First-principles data

| Compound | Space group | System | Functional | Remark | Result |
|---|---|---|---|---|---|
| unsupported monoclinic θ-Al2O3(100) film (C2/m, 6 cation layers) | - | Miller indices referred to a 11.8 × 2.9 × 5.6 Å cell, 2×1 surface cell, 5 H2O adsorbed per 33 Å² cell on each surface | r2SCAN+rVV10 | not checked against measurements | energy relative to bulk corundum (α phase, R-3c) and isolated H2O at 0 K -106.4 meV per cation; energy of the crystal that it was cut from relative to the bulk α (corundum, R-3c) phase 76.9 meV per cation |
| amorphous In-Ga-Zn-O (In:Ga:Zn = 1:3:2) | - | O atom (of a hydroxyl; neighbours Ga at 1.96 Å (which has 4 O), Zn at 1.99 Å (4 O), Zn at 2.14 Å (4 O); H at 1.017 Å; 1.02 Å from the defect) at interstitial H (charge -1; as a hydroxyl; nearest metals Ga at 2.4 Å, Zn at 2.5 Å, Zn at 2.5 Å, Zn at 2.7 Å and Ga at 2.7 Å) | HSE06 ΔSCF on r2SCAN geometries | a learned potential made the glass; metals trap two of the electrons, and in HSE06 such forms are almost never as stable as charge +1; includes a lasting rearrangement of the glass; without the cell's charged background, about 0.2 eV higher per unit of positive charge | ΔBE(O 1s) relative to the O mean in the defect-free film 1.63 eV |
| GeAsSe | Pnna | antimony atom occupying a selenium lattice site, each chemical potential set to the energy per atom of the pure element | DFT-HSE06 | not checked against measurements | formation energy (EF = Eg/2) 1.65 eV; stable charge state q at midgap EF 0.00 e; formation energy at the VBM for charge state +1 0.94 eV; formation energy at the VBM for charge state 0 1.65 eV; formation energy at the VBM for charge state -1 3.08 eV |
| amorphous HfO2 with 6.7 OH per nm² | - | reaction O-H* + SiMe2(nBu)(NMe2) → O-SiMe2(nBu)* + HNMe2 (SiMe2(nBu)(NMe2) = butyl(dimethylamino)dimethylsilane), 1.19 nm² cell | ωB97M-V//r2SCAN+rVV10 | r2SCAN+rVV10 missed its lab check on barriers; one patch of a glass that a learned potential made | transition-state energy relative to the separated reactants -0.35 eV |
| neutral Ni atom interacting with a neutral Nb atom in vacuum | - | for the lowest-energy unrestricted determinant found | scalar-relativistic r2SCAN | - | N↑ − N↓ at 0.25 Å separation 1; N↑ − N↓ at 0.3 Å separation 1; N↑ − N↓ at 0.35 Å separation 1; N↑ − N↓ at 0.4 Å separation 1; N↑ − N↓ at 0.45 Å separation 1; N↑ − N↓ at 0.5 Å separation 1 |
| amorphous InGaZnO4 of low density (5.53 g/cm³) | - | O atom (bonded to 1 In and 2 Ga; 2.69 Å from the defect) at an O vacancy holding two H (charge 0; as two H on metals; the missing O was bonded to 2 In, 1 Ga and 1 Zn; nearest metals Ga at 1.7 Å, Zn at 2.1 Å, In at 2.5 Å, In at 2.8 Å and Ga at 2.9 Å) | LAK on r2SCAN geometries | such values missed their lab check; a learned potential made the glass | ¹⁷O C_Q 5.80 MHz |
| amorphous In-Ga-Zn oxide (In:Ga:Zn = 3:1:2) | - | O atom (bonded to 3 In; 2.78 Å from the defect) at an O vacancy (charge 0; the missing O was bonded to 2 In and 1 Ga; nearest metals In at 1.7 Å, In at 1.9 Å, Ga at 2.3 Å, In at 3.3 Å and In at 3.7 Å) | DFT-r2SCAN | such values missed their lab check; a learned potential made the glass; it may ionize in a larger cell | ¹⁷O C_Q 4.78 MHz; quadrupolar asymmetry 0.37 |
| an isolated pair of neutral B and Bi atoms | - | lowest electronic state found, positive if the Bi end is positive | scalar-relativistic r2SCAN | - | permanent dipole moment (PDM) at R = 1.8 Å 1.13 D; permanent dipole moment (PDM) at R = 2 Å 1.14 D |
| cristobalite-like GeSe2 | I-42d | phosphorus interstitial defect | DFT-HSE06 | a lower state may be missing; this method missed its lab check on levels | zero-phonon line energy E_ZPL for capture of an electron by the defect with charge 0 1.35 eV; dFC (electron capture, initial charge state 0) 0.68 eV; mean phonon energy ħω for electron capture at q = 0 12 meV; lower-bound Huang-Rhys factor for capture of an electron by the defect with charge 0 59.1; classical NMP barrier (e⁻ capture, initial charge state 0) 0.16 eV; luminescence band maximum for radiative capture of an electron by the defect with charge 0 0.67 eV |
| gaseous NiS | - | name: nickel monosulfide | binary-encounter-Bethe (BEB) theory on Hartree-Fock orbitals with an ωB97M-V threshold | not checked against measurements; Hartree-Fock's electronic state may differ from DFT's | ionization rate constant Kiz for Maxwellian electrons at Te = 2 eV 3.7e-16 m³/s; ionization rate constant Kiz for Maxwellian electrons at Te = 3 eV 2.5e-15 m³/s; ionization rate constant Kiz for Maxwellian electrons at Te = 5 eV 1.3e-14 m³/s; ionization rate constant Kiz for Maxwellian electrons at Te = 10 eV 5.6e-14 m³/s |
| 2×1 reconstruction of the clean Si(001) surface | - | reaction P2(g) → P2* (adsorption of a growth species), surface supercell of 2.36 nm² | HSE06-D3(BJ)//r2SCAN+rVV10 | not checked against measurements | E_ads (negative for exothermic adsorption) -3.89 eV |
| the gas-phase dissociation CH2Ph⁺ → C7H6 (SMILES [CH]c1ccccc1) + H⁺ | - | parent molecule: benzyl radical | ωB97M-V//ωB97X-D3(BJ) | not checked against measurements; a ground state's spin is unsure | E_diss at 0 K 11.00 eV |
| elementary step CHNH* + * → HCN* + H* on Ni(111) | - | - | optB88-vdW//rev-vdW-DF2 | not checked against measurements | ΔE_rxn (species adsorbed separately) -0.18 eV |
| interstitial F at the coincidence interface of Al3Sc(111) with two sheets of graphene | - | interfacial area of 0.87 nm² per solute, 3:16 surface-cell matching, rotated 30°, strains of 1.8% and 1.8% applied to the graphene | rev-vdW-DF2 | the same calculation in r2SCAN missed its lab check; an idealized interface, with no sites tried inside the graphene | change in work of separation per solute atom (Rice-Wang model, solute left on the graphene surface, negative for embrittlement) 3.52 eV |
| Ta2Se | P4/nmm | r2SCAN structure | LAK + Boltzmann transport with a constant mean free path | the same calculation in r2SCAN missed its lab check; without dispersion, so weakly bound layers or chains may lie too far apart; the mean Hall coefficient's sign depends on the scattering that is assumed; so anisotropic that a polycrystal's value can lie far from the mean | normal Hall coefficient at 295 K (low field along a, negative for n-type conduction) -6.27 ×10⁻¹⁰ m³/C; low-field ordinary Hall coeff. (295 K, B ∥ c, n-type negative) -0.556 ×10⁻¹⁰ m³/C; ordinary Hall effect (OHE) coefficient averaged over orientations at 295 K (weak field, negative for electrons) -4.36 ×10⁻¹⁰ m³/C |
| Ag | Fm-3m | Au on Ag's site | DFT-PBEsol | this method missed its lab check | principal value of the isotropic elastic dipole tensor, P (positive = expansive) 0.2 eV |
| the reactant complex of the gas-phase ligand exchange Cu(acac)2 + SiH3N(CH3)2 → Cu(N(CH3)2)(acac) + SiH3OC(CH3)(CHC(CH3)(O)) | - | doublet; acac: acetylacetonate | r2SCAN-D4//ωB97X-D3(BJ) | not checked against measurements | ΔH(298 K) relative to separated reactants -43.0 kJ mol⁻¹ |
| reaction TiCl4* → TiCl3* + Cl* on Si-terminated C54-TiSi2(111) precovered with 5.9 Cl per nm² | - | A = 1.36 nm² | harmonic transition-state theory on r2SCAN+rVV10//rev-vdW-DF2 | the same calculation in rev-vdW-DF2 missed its lab check on clean surfaces' barriers; the surface itself rearranges; may be too fast, as any rise to the separated fragments isn't counted | log₁₀ of the reaction probability per gas-surface collision at 300 °C, without blocking by the layer -5.4 |
| amorphous Si3N4 with 4.3 NH2 and 4.3 NH per nm² | - | Co(CO)3(NO) adsorbed, 1.16 nm² cell, gas at 10 Pa | transition-state theory on ωB97M-V//r2SCAN+rVV10 | not checked against measurements; its electronic state is in doubt; one patch of a glass that a learned potential made; the reference surface relaxed to a lower form; the slab has a lower form | log10 of the equilibrium site occupancy (fraction of sites) by the intact molecule at 250 °C, neglecting reactions -8.0 |
| interstitial H at the Σ5 (310)[001] symmetric tilt grain boundary in CsCl-type RhAl | - | one solute atom per 0.84 nm² | DFT-r2SCAN | not checked against measurements | energy of the solute at its most stable segregation site minus that at an interstitial site in bulk RhAl -1.47 eV |
| neutral Cl atom interacting with a neutral Ta atom in vacuum | - | lowest state identified, atoms colliding head-on, vs. initial relative kinetic energy | scalar-relativistic Hartree-Fock | not checked against measurements | minimum approach distance at an energy of 300 eV 0.826 Å; minimum approach distance at an energy of 1000 eV 0.586 Å; minimum approach distance at an energy of 3000 eV 0.4156 Å |
| Ru(cymene)(tmm) adsorbed on Ru(0001) | - | cymene: p-cymene, tmm: trimethylenemethane | detailed balance with unit sticking on optB88-vdW//rev-vdW-DF2 | the same calculation in rev-vdW-DF2 missed its lab check on binding energies | log₁₀ of the desorption rate coefficient in s⁻¹ at 200 °C -0.5; log₁₀ of the desorption rate coefficient in s⁻¹ at 300 °C 2.8; log₁₀ of the desorption rate coefficient in s⁻¹ at 400 °C 5.1 |
| monoclinic (P21/c) Hf0.5Zr0.5O2 with Ga on 12.5% of the cation sites and compensating vacancies on 3.12% of the O sites | - | clamped to the polar phase's (111) plane at -2% biaxial strain, in its own lowest orientation, one quasi-random Hf14Zr14Ga4O62 cell | DFT (LDA) | not checked against measurements; the monoclinic phase is strongly distorted | ⟨ε^S⟩, static relative permittivity 20.3; strain-clamped static permittivity along the film normal, long axis at ~55° and twofold axis at ~55° to the normal, normal within its acute angle 20.2; mean optical dielectric constant 5.01; minimum principal value of the static relative permittivity tensor at fixed strain 16.5; intermediate principal static dielectric constant (strain-clamped) 19.9; largest eigenvalue of the static dielectric tensor at fixed strain 24.6 |
| the reaction CO* → C* + O* on Al/Ni-terminated NiAl(110) precovered with 4.3 CO per nm² | - | 0.94 nm² cell | harmonic transition-state theory on rev-vdW-DF2 | this method missed its lab check on clean surfaces' barriers | log10 of the forward rate constant in s⁻¹ at 200 °C -5.1; log10 of the forward rate constant in s⁻¹ at 300 °C -2.2; log10 of the forward rate constant in s⁻¹ at 400 °C -0.1; log10(k_rev/s⁻¹) at 300 °C, per site at unit coverages -4.5; log₁₀ of the reaction probability per gas-surface collision at 300 °C, without blocking by the layer -7.4 |
| gas-phase reaction [InH2(NMe2)]2 → 2 InH2(NMe2) | - | - | PBE0-D3(BJ) | not checked against measurements | heat of dissociation at 298 K 191.9 kJ mol⁻¹; reaction entropy ΔSr (298 K, 1 bar) 196 J/(mol K) |
| reactant complex of the gas-phase reaction Hf(CH3O)(MeCp)2(CH3) + SiH3NHSiH3 → Hf(N(SiH3)2)(MeCp)2(CH3) + CH3OH | - | singlet; second reactant: a molecular model of an imide bridge; surface modeled: silicon nitride | ωB97M-V//ωB97X-D3(BJ) | not checked against measurements | ΔH(298 K) relative to separated reactants -33.1 kJ mol⁻¹ |
| amorphous In-Ga-Zn-O (In:Ga:Zn = 1:1:2) | - | Zn atom (neighbours O at 1.90, 1.98, 2.02 and 2.06 Å; nearest metal Zn at 3.05 Å; 2.55 Å from the defect) at interstitial H (charge +1; as a hydroxyl; nearest metals Zn at 2.5 Å, Zn at 2.6 Å, In at 2.8 Å, Zn at 2.8 Å and Zn at 2.9 Å) | HSE06 on r2SCAN geometries | such values missed their lab check; a learned potential made the glass; the sign means little, as η is near 1 | ⁶⁷Zn quadrupolar coupling constant C_Q 16.3 MHz; quadrupolar asymmetry 0.94 |
| free-standing (10-10) film of 2 cation layers cut from hexagonal (P-3m1) La2O3 | - | indexing cell: 3.9 × 3.9 × 6.1 Å, adsorbates: none | r2SCAN on r2SCAN+rVV10 geometries | not checked against measurements; it may have no barrier to the lower form; only metastable | specific surface energy (mean of both faces) 1.35 J m-2; energy relative to the bulk hexagonal (P-3m1) phase 1008.0 meV per cation; size of the vacuum-level shift from one face to the other 0.00 eV |
| atomistic model 4 of SiO2 on the basal planes of 4H-SiC | - | regular C-C bond with added H (charge +1; 0.2 Å into the 4H-SiC from the interface at the Si face (0001) of 4H-SiC; nearest its centre are C at 1.1 Å, H at 1.4 Å and C at 1.5 Å) in a stack | PBEsol on HSE06 geometries | atoms' shifts narrowly missed their lab check; one small model of the interface; the passivant doesn't stay bonded at the defect | defect-induced initial-state ΔEB(Si 2p) for one atom at a distance of 3.9 Å from the defect center 0.31 eV; defect-induced initial-state ΔEB(O 1s) for one atom at a distance of 4.0 Å from the defect center 0.56 eV; defect-induced Si 2p BE shift without final-state effects (mean of 2 atoms 4.1 Å from the defect center) 0.29 eV; defect-induced initial-state ΔEB(Si 2p) for one atom at a distance of 4.2 Å from the defect center 0.83 eV; defect-induced initial-state ΔEB(O 1s) for one atom at a distance of 4.4 Å from the defect center 0.93 eV; defect-induced initial-state ΔEB(O 1s) for one atom at a distance of 4.5 Å from the defect center 0.96 eV |
| polar orthorhombic (Pca21) HfO2 with La on 6.25% of the cation sites and Nb on 6.25% of the cation sites | - | (001)-oriented film, ε = -2% (biaxial), one Hf28La2Nb2O64 special quasirandom structure, monodomain, x1 along the long cell axis, x3 along P referenced to fluorite | DFT-r2SCAN | not checked against measurements | second-order elastic constant C11 427 GPa; second-order elastic constant C22 411 GPa; second-order elastic constant C33 415 GPa; second-order elastic constant C23 155 GPa; second-order elastic constant C13 138 GPa; second-order elastic constant C12 187 GPa |
| the aqueous cleavage of the Si-N bond of SiF3-NHSiH3 (a cluster model of silicon nitride) by NH2O⁻ | - | 3 further explicit waters, etchant at 1 mol/L, associative path | r2SCAN-D4/SMD//B3LYP-D4 | this method missed its lab check; no saddle was found, so a constrained structure stands in for it | free energy of the sixth transition state (Si-N bond breaking) relative to the isolated reactants at 25 °C -66.4 kJ mol⁻¹ |
| the aqueous conversion of [Hf(C6H5O2)(OH)(H2O)5]²⁺ (dodecahedral, singlet, ligand bound by 1 phenolic O and 1 phenolic OH, protonated at coordinated phenolic O) to [Hf(C6H4O2)(H2O)5]²⁺ (capped trigonal prismatic, singlet, ligand bound by 2 phenolic O) | - | balanced by liquid water; ligand, in any protonation state: catecholate | r2SCAN-D4/SMD//B3LYP-D4 with no outer waters | not checked against measurements | ΔG°(25 °C) -10.4 kJ mol⁻¹ |